Computed values

Q: What does DFT (r2SCAN) give for Ca3GeN3 [R-3]?
A: The ρ is 3.45 g cm⁻³, the decomposition energy ΔE_d (compound minus competing phases) is -3 meV atom⁻¹ and the atomization energy per atom is 4.49 eV atom⁻¹.

Q: What does DFT (r2SCAN) give for CoGe2Y [Cmcm]?
A: The ρ is 6.94 g cm⁻³, the decomposition energy ΔE_d (compound minus competing phases) is 9 meV atom⁻¹, the atomization energy per atom is 4.76 eV atom⁻¹ and the total density of states (TDOS) at E_F is 0.43 per eV per atom.

Task: estimate the DFT (r2SCAN) result for Li3SbO4 [P2/c].
Answer: ρ 4.55 g cm⁻³, decomposition energy ΔE_d (compound minus competing phases) -42 meV atom⁻¹ and atomization energy per atom 4.35 eV atom⁻¹

Task: estimate the r2SCAN+rVV10 result for Zr3SiO8 [I-42m].
Answer: ρ 5.57 g cm⁻³, decomposition energy ΔE_d (compound minus competing phases) 38 meV atom⁻¹ and atomization energy per atom 7.37 eV atom⁻¹

Task: estimate the DFT (r2SCAN) result for GeN2Zr4 [Cmcm].
Answer: ρ 7.09 g cm⁻³, decomposition energy ΔE_d (compound minus competing phases) 71 meV atom⁻¹, atomization energy per atom 6.59 eV atom⁻¹ and total density of states (TDOS) at E_F 0.40 per eV per atom

Task: estimate the DFT (r2SCAN) result for NiSc [Pm-3m].
Answer: ρ 5.51 g cm⁻³, decomposition energy ΔE_d (compound minus competing phases) -50 meV atom⁻¹ and total density of states (TDOS) at E_F 0.65 per eV per atom

Task: estimate the DFT (r2SCAN) result for CuInMgTe3 [C2221].
Answer: ρ 5.15 g cm⁻³, decomposition energy ΔE_d (compound minus competing phases) 16 meV atom⁻¹ and atomization energy per atom 3.05 eV atom⁻¹

Task: estimate the DFT (r2SCAN) result for In4MgSc3 [I4/mmm].
Answer: ρ 5.80 g cm⁻³, decomposition energy ΔE_d (compound minus competing phases) 23 meV atom⁻¹, atomization energy per atom 3.40 eV atom⁻¹ and total density of states (TDOS) at E_F 0.47 per eV per atom

Q: What does r2SCAN+U give for BaO6W2 [C2/m]?
A: The ρ is 7.08 g cm⁻³ and the decomposition energy ΔE_d (compound minus competing phases) is 68 meV atom⁻¹.

Q: What does DFT (r2SCAN) give for AgCdGaTe3 [Cm]?
A: The ρ is 5.78 g cm⁻³, the decomposition energy ΔE_d (compound minus competing phases) is 21 meV atom⁻¹ and the atomization energy per atom is 2.66 eV atom⁻¹.

Task: estimate the DFT (r2SCAN) result for Ga6Mn5 [C2/m].
Answer: ρ 6.96 g cm⁻³, decomposition energy ΔE_d (compound minus competing phases) 40 meV atom⁻¹, atomization energy per atom 3.20 eV atom⁻¹ and total density of states (TDOS) at E_F 0.47 per eV per atom

Q: What does r2SCAN+U give for CrMoO4 [C2/m]?
A: The ρ is 4.69 g cm⁻³ and the decomposition energy ΔE_d (compound minus competing phases) is 63 meV atom⁻¹.

Task: estimate the r2SCAN+rVV10 result for K2Sc3Te6 [C2/m].
Answer: ρ 4.37 g cm⁻³, decomposition energy ΔE_d (compound minus competing phases) 32 meV atom⁻¹, atomization energy per atom 4.04 eV atom⁻¹ and total density of states (TDOS) at E_F 0.18 per eV per atom

Q: What does DFT (r2SCAN) give for C3Cr2Tm2 [C2/m]?
A: The ρ is 8.75 g cm⁻³, the decomposition energy ΔE_d (compound minus competing phases) is -22 meV atom⁻¹ and the total density of states (TDOS) at E_F is 0.36 per eV per atom.

Q: What does DFT (r2SCAN) give for AuRh2Th [P4/mmm]?
A: The ρ is 14.43 g cm⁻³, the decomposition energy ΔE_d (compound minus competing phases) is -79 meV atom⁻¹, the atomization energy per atom is 5.84 eV atom⁻¹ and the total density of states (TDOS) at E_F is 0.55 per eV per atom.

Task: estimate the DFT (r2SCAN) result for Gd3AlO [Pm-3m].
Answer: ρ 7.82 g cm⁻³, decomposition energy ΔE_d (compound minus competing phases) 22 meV atom⁻¹, atomization energy per atom 5.12 eV atom⁻¹ and total density of states (TDOS) at E_F 0.38 per eV per atom